Calculated properties

Within SevenNet-l3i5 (machine-learned potential), the (001) surface of V10Co in C2/m (11.1 Å film) is found to have a surface energy σ of 3.2 J m⁻². Within r²SCAN, Mn₄CuAl₅ (110) in #123 (7.8 Å thick) (remark: doubtful) is found to have a surface energy σ of 1.6 J m⁻². TlCu₃S₂ (110) in #12 (10.9 Å thick) was studied in MS1 (remark: doubtful: it includes the strain energy of another functional's geometry), where its surface energy σ equals 0.2 J m⁻². AgAl₃ (110) in #129 (6.1 Å thick) was studied in PET-MAD-S 1.6 (machine-learned potential), where its surface energy σ equals 1.1 J m⁻². Within r²SCAN, Tl₄ZrTe₄ (110) in #12 (8.1 Å thick) is found to have a surface energy σ of 0.3 J m⁻². The (101) surface of NiCu4Al5 in P4/mmm (11.6 Å film) was studied in HSE06 (remark: doubtful: it includes the strain energy of another functional's geometry), where its surface energy σ equals 1.4 J m⁻². Within PBEsol, the (10-10) surface of YbAuSb in P63mc (16.1 Å film) is found to have a surface energy σ of 1.0 J m⁻². Within vdW-DF2, AcCuF₆ (112̄0) in #166 (7.1 Å thick) (remark: doubtful: it includes the strain energy of another functional's geometry) is found to have a surface energy σ of 0.4 J m⁻².